Calculated properties

At the HSE06 hybrid DFT level, orthorhombic PtAu (100) (Cmmm, no. 65) (d_slab = 5.6 Å) shows a calculated band gap of 0.00 eV. As measured, bulk Au0.5Pt0.5 (alloy) has a band gap of 0 eV (metallic, no gap). At the GW (G₀W₀@r2SCAN) level, rhombohedral K2PbW2O8 (R-3m, no. 166) shows a calculated band gap of 5.58 eV.